r2SCAN gives Y4Ti3SnO14 in R-3m a D_calc of 5.31 g/cc, an energy relative to the most stable decomposition products of 10 meV per atom and a cohesion energy of 6.79 eV per atom.

r²SCAN+rVV10 predicts that Ba2SrSb2 in P21/c has a D_calc of 4.61 g/cc, an energy relative to the most stable decomposition products of 50 meV per atom and a cohesion energy of 3.63 eV per atom.

r²SCAN+rVV10 gives AgAlSnSe4 in I-4 a D_calc of 5.06 g/cc, an energy relative to the most stable decomposition products of 14 meV per atom and a cohesion energy of 3.61 eV per atom.

r2SCAN gives ZrTaSi in I4/mmm a D_calc of 9.16 g/cc, an energy relative to the most stable decomposition products of 17 meV per atom, a cohesion energy of 6.87 eV per atom and a DOS at EF of 0.45 per eV per atom.